First-principles data

## IrLaC2 [Cc]
r2SCAN results
La 5d PDOS per atom integrated over occupied states: 1.8
occupied La 5d band center relative to the Fermi level: -3.79 eV
La 4f PDOS per atom integrated over occupied states: 0.2
occupied La 4f band center relative to the Fermi level: -2.38 eV
Ir 5d PDOS per atom integrated over occupied states: 7.7
occupied Ir 5d band center relative to the Fermi level: -3.31 eV